Ba2RhNi (R3m) by r2SCAN+rVV10 => formation energy per atom -0.15 eV per atom